First-principles data

Crystal  System  Method  Remark  Result
O vacancy with added N near the interface of amorphous Al2O3 on β-Ga2O3(-201)  z = 0.7 Å into amorphous Al2O3, with z = 0 at interface 2  TASK  one site in one model; one charge is only metastable; the glass itself may hold the carrier; the same calculation in HSE06 missed its lab check  ε(+1/0) above the β-Ga2O3 valence band maximum 0.53 eV
N on O's site near the interface of amorphous SiO2 on β-Ga2O3(-201)  3.1 Å into β-Ga2O3 from interface 1  DFT (r2SCAN)  one site in one model; the same calculation in HSE06 missed its lab check  ε(+1/0) above the β-Ga2O3 valence band maximum 0.35 eV; ε(0/-1) above the β-Ga2O3 valence band maximum 0.94 eV